First-principles data

1. Sr$_5$Y$_2$Pd$_{17}$ (space group Cmm2): r2SCAN bulk modulus 96 GPa